Relaxed structures from a DFT study of the etch step *Zn + *SH + HBr(g) → *Zn-Br + H2S(g) (HBr turning SH into H2S) on zinc-blende ZnS(110), with one H2S for each top Zn, a third of them split into SH and H

They can include metastable forms and reference structures, such as a clean host or a free molecule. Learned potentials proposed many of the starting structures, and made any amorphous part.

A slab (BrH11S35Zn30), relaxed in r2SCAN+rVV10 with the first 24 atoms held:
77
Lattice="11.3905 0 0 0 10.7391 0 0 0 25" pbc="T T F"
S 1.895 3.932 6.009
S 5.694 3.935 6.002
S 9.492 3.94 6
S 1.895 9.301 6.009
S 5.688 9.309 6
S 9.487 9.304 6.002
Zn 0.001 4.998 6.58
Zn 3.793 4.993 6.576
Zn 7.592 4.996 6.572
Zn 3.789 10.368 6.58
Zn 7.589 10.366 6.572
Zn 11.387 10.363 6.576
Zn 5.689 2.686 7.943
Zn 9.492 2.686 7.937
Zn 5.689 8.055 7.937
Zn 9.491 8.056 7.943
Zn 1.89 2.691 7.958
Zn 1.901 8.06 7.958
S 3.791 1.343 8.073
S 7.591 1.341 8.067
S 11.386 1.336 8.069
S -0.001 6.712 8.073
S 3.794 6.706 8.069
S 7.59 6.71 8.067
S 1.899 3.998 9.928
S 5.707 4.013 9.901
S 9.496 3.996 9.918
S 1.879 9.383 9.913
S 5.688 9.365 9.912
S 9.486 9.362 9.929
Zn 0.003 5.352 9.989
Zn 3.791 5.352 9.981
Zn 7.615 5.362 9.974
Zn 3.797 10.717 9.973
Zn 7.59 10.716 9.975
Zn 11.36 10.737 9.981
Zn 5.689 2.617 11.74
Zn 1.896 7.965 11.735
S 3.781 1.336 11.846
S 11.383 1.365 11.845
S 7.597 6.725 11.844
S 7.6 1.316 11.87
Zn 9.465 2.731 11.876
Zn 1.902 2.756 11.909
S 3.803 6.693 11.861
S 11.379 6.671 11.898
Zn 5.689 8.087 11.863
Zn 9.518 8.081 11.88
S 5.59 4.139 13.565
S 1.975 9.501 13.577
Zn 11.295 10.698 13.644
Zn 4.025 0.037 13.745
Zn 11.339 5.154 13.7
Zn 7.651 5.328 13.668
Zn 7.661 10.566 13.657
Zn 3.506 5.432 13.824
S 5.762 9.307 13.808
S 1.831 3.897 13.873
S 9.404 3.915 13.851
S 9.554 9.273 13.861
H 5.508 3.304 14.623
H 2.06 8.655 14.631
H 6.887 7.783 15.03
H 8.252 2.304 15.154
H 4.246 7.748 15.154
H 10.821 7.65 15.181
H 1.522 1.467 15.622
S 7.795 1.149 15.73
S 0.166 1.304 15.674
S 3.599 6.704 15.714
S 7.377 6.674 15.677
H 1.221 6.854 15.702
Br 3.972 1.33 15.762
H 6.485 1.51 15.771
S 11.286 6.506 15.755
H 6.102 6.278 15.955
H 0.254 0.24 16.495
